PBEsol+DMFT run on WMnCu6Se8 [P-4m2], neutral antisite Se on the Cu sublattice (site 2 of 3), 32-atom supercell finished: largest persistent d-electron local moment in the paramagnet = 4.192 μ_B, largest instantaneous d-shell magnetic moment = 4.305 μ_B